Computed values

We ran HSE06 on trigonal BeZnS2 (P3m1) (uniaxial [1-100] strain of -2%) and found that its theoretical minimum direct band gap is 4.263 eV. When orthorhombic ordered In2S2Te0.5Se0.5 (Imm2) is calculated with r2SCAN, the average electron effective mass is 0.26 mₑ.